Simulation summary

[DFT (r2SCAN)] La2Ni5Si4 (space group Fmmm): electrons per atom (filled shells, Si 3p) = 3.0, band centre from the Fermi level (filled shells, Si 3p) = -3.64 eV